Calculated properties

PET-MAD-S 1.6 (machine-learned potential) run on Sc2AlN3 (I4/mmm) finished: volume = 10.4 Å³/atom
DFT (PBE) run on ordered Sn₀.₂Si₀.₈C (P3m1), uniaxial strain ε = +2% along [0001] finished: theoretical band gap = 0.85 eV